First-principles data

Within r2SCAN+rVV10, a shorted metal-ferroelectric-metal structure of Pca2_1 Hf0.5Zr0.5O2(001) with Ti(0001) as top and bottom electrodes (8 cation planes thick, ordered alloy, hcp Ti strained to fit the film, abrupt single-domain model, polarization counted from cubic fluorite, polarized from bottom to top, with one O moved from the film's outermost layer into the electrode at the top interface, one per 79 Å², neutral cell, planes counted from the interface that the polarization points away from) (remark: not checked against measurements; the film became distorted at an interface) is found to have a mean QTAIM charge of the cations in cation plane 7 of 2.41 e and a mean QTAIM charge of the cations in cation plane 8 of 1.85 e.

Within r2SCAN+rVV10, a shorted metal-ferroelectric-metal structure of Pca2_1 Hf0.5Zr0.5O2(001) with Pd(110) as top and bottom electrodes (8 cation planes thick, ordered alloy, fcc Pd strained to fit the film, abrupt single-domain model, polarization counted from cubic fluorite, polarized from bottom to top, with one O moved from the film's outermost layer into the electrode at the bottom interface, one per 79 Å², neutral cell, planes counted from the interface that the polarization points away from) (remark: not checked against measurements; an electrode reconstructed; the defect may be spread over several sites) is found to have a mean QTAIM charge of the cations in cation plane 7 of 2.67 e and a mean QTAIM charge of the cations in cation plane 8 of 2.48 e.

a short-circuited Ni(001)/Hf0.5Zr0.5O2(001)/Ni(001) capacitor with the film in the ferroelectric Pca2_1 phase (thickness: 10 cation planes, alloy: ordered, electrodes: fcc Ni strained to the film, model: abrupt single-domain, P reference: cubic fluorite, plane numbering: along P) was studied in r2SCAN+rVV10 (remark: not checked against measurements), where its mean QTAIM charge of the cations in cation plane 7 equals 2.67 e, its mean QTAIM charge of the cations in cation plane 8 equals 2.67 e, its mean QTAIM charge of the cations in cation plane 9 equals 2.67 e and its mean QTAIM charge of the cations in cation plane 10 equals 2.42 e.

a short-circuited capacitor of tetragonal P4mm BaTiO3(001) with O-terminated RuO2(110) electrodes (11 cation planes thick, ending in BaO, rutile RuO2 strained to fit the film, single domain, polarity named as it started, planes counted from the interface that the polarization points away from) was studied in r2SCAN+rVV10 (remark: not checked against measurements; the film didn't stay uniform, so its phase and any polarization are only the starting ones; an interface reacted), where its mean QTAIM charge of the cations in cation plane 7 equals 1.56 e, its mean QTAIM charge of the cations in cation plane 8 equals 2.29 e, its mean QTAIM charge of the cations in cation plane 9 equals 1.56 e, its mean QTAIM charge of the cations in cation plane 10 equals 2.25 e and its mean QTAIM charge of the cations in cation plane 11 equals 1.59 e.

a w-Al0.67Sc0.33N(0001) capacitor (W(110) electrodes, shorted, V = 0) (8 cation planes thick, ordered alloy with zigzag chains of the rarer cation, bcc W strained to fit the film, abrupt single-domain model, with 1/3 N added for each outermost cation at its top interface, polarized away from the top interface, planes counted from the interface that the polarization points away from) was studied in r2SCAN+rVV10 (remark: not checked against measurements), where its mean QTAIM charge of the cations in cation plane 7 equals 2.22 e and its mean QTAIM charge of the cations in cation plane 8 equals 2.08 e.

Within r2SCAN+rVV10, an MFM capacitor at V = 0 (film: Pca21 ZrO2 (001), both electrodes: TiN (111) with Ti termination) (8 cation planes thick, rock-salt TiN strained to fit the film, abrupt single-domain model, polarization counted from cubic fluorite, with 1 O added for each outermost cation at its top interface, polarized away from the top interface, planes counted from the interface that the polarization points away from) (remark: not checked against measurements) is found to have a mean QTAIM charge of the cations in cation plane 7 of 2.63 e and a mean QTAIM charge of the cations in cation plane 8 of 1.83 e.

a shorted metal-ferroelectric-metal structure of Pca2_1 ZrO2(001) with W(110) as top and bottom electrodes (8 cation planes thick, bcc W strained to fit the film, abrupt single-domain model, polarization counted from cubic fluorite, with 1/2 O added and 1/2 H added for each outermost cation at its top interface, polarized away from the top interface, planes counted from the interface that the polarization points away from) was studied in r2SCAN+rVV10 (remark: not checked against measurements), where its mean QTAIM charge of the cations in cation plane 7 equals 2.67 e and its mean QTAIM charge of the cations in cation plane 8 equals 2.28 e.

a shorted capacitor of wurtzite AlN (0001) between Cr(001) electrodes (8 cation planes thick, bcc Cr strained to fit the film, abrupt single-domain model, planes counted from the interface that the polarization points away from) was studied in r2SCAN+rVV10 (remark: not checked against measurements), where its mean QTAIM charge of the cations in cation plane 7 equals 2.39 e and its mean QTAIM charge of the cations in cation plane 8 equals 1.99 e.

a shorted capacitor of tetragonal (P4mm) BaTiO3 (001) on SrO-ended SrRuO3(001) and under Al(001) (17 cation planes thick, ending in TiO2, cubic perovskite SrRuO3 and fcc Al strained to fit the film, abrupt single-domain model, polarized away from the top interface, planes counted from the interface that the polarization points away from) was studied in r2SCAN+rVV10 (remark: not checked against measurements; an electrode reconstructed), where its mean QTAIM charge of the cations in cation plane 7 equals 2.28 e, its mean QTAIM charge of the cations in cation plane 8 equals 1.56 e, its mean QTAIM charge of the cations in cation plane 9 equals 2.28 e, its mean QTAIM charge of the cations in cation plane 10 equals 1.56 e, its mean QTAIM charge of the cations in cation plane 11 equals 2.28 e and its mean QTAIM charge of the cations in cation plane 12 equals 1.56 e.

Within r2SCAN+rVV10, a w-Al0.75Y0.25N(0001) capacitor (Mo(110) electrodes, shorted, V = 0) (8 cation planes thick, ordered alloy with zigzag chains of the rarer cation, bcc Mo strained to fit the film, single domain, planes counted from the interface that the polarization points away from) (remark: not checked against measurements; the electrode is strained by up to 5.1%; an interface reacted) is found to have a mean QTAIM charge of the cations in cation plane 7 of 2.27 e and a mean QTAIM charge of the cations in cation plane 8 of 1.86 e.

Within r2SCAN+rVV10, a shorted metal/AlN/metal structure ((0001)-oriented wurtzite film, Ru(0001) electrodes) (8 cation planes thick, hcp Ru strained to fit the film, abrupt single-domain model, with 2/3 N added for each outermost cation at its top interface, polarized toward the top interface, planes counted from the interface that the polarization points away from) (remark: not checked against measurements) is found to have a mean QTAIM charge of the cations in cation plane 7 of 2.40 e and a mean QTAIM charge of the cations in cation plane 8 of 2.35 e.

Within r2SCAN+rVV10, tetragonal (P4mm) PbZr0.5Ti0.5O3(001) sandwiched between short-circuited Ni(001) electrodes (16 cation planes thick, ending in (Zr,Ti)O2 below and PbO above, ordered alloy, fcc Ni strained to fit the film, single domain, polarized away from the top interface, planes counted from the interface that the polarization points away from) (remark: not checked against measurements; an interface reacted) is found to have a mean QTAIM charge of the cations in cation plane 7 of 1.40 e, a mean QTAIM charge of the cations in cation plane 8 of 2.46 e, a mean QTAIM charge of the cations in cation plane 9 of 1.40 e, a mean QTAIM charge of the cations in cation plane 10 of 2.46 e, a mean QTAIM charge of the cations in cation plane 11 of 1.40 e and a mean QTAIM charge of the cations in cation plane 12 of 2.46 e.

a shorted capacitor of wurtzite Zn0.67Mg0.33O (0001) between W(110) electrodes (8 cation planes thick, ordered alloy with zigzag chains of the rarer cation, bcc W strained to fit the film, single domain, planes counted from the interface that the polarization points away from) was studied in r2SCAN+rVV10 (remark: not checked against measurements; the electrode is strained by up to 5.7%; an interface reacted), where its mean QTAIM charge of the cations in cation plane 7 equals 1.40 e and its mean QTAIM charge of the cations in cation plane 8 equals 1.04 e.